Calculated properties

Calculations on amorphous Sc0.7La0.3O1.5 on monolayer WS2 with r2SCAN with hybrid band edges (remark: a learned potential made the glass; this method failed its lab check) yield a hole injection barrier of 0.416 eV.